We ran HSE06 on GaAsSSe3 (space group P1, no. 1) and found that its calculated band gap is 2.08 eV.
When SrCaO4 (space group C2, no. 5) is calculated with DD-r2SCANH, the calculated band gap is 6.96 eV.
We ran HISS on TaPd (space group P4/nmm, no. 129) (-1.5% biaxial strain in the (001) plane) and found that its calculated band gap is 0.00 eV.
We ran r2SCAN on VPbO2 (space group R-3m, no. 166) (+3% uniaxial strain along [1-100]) and found that its calculated band gap is 0.00 eV.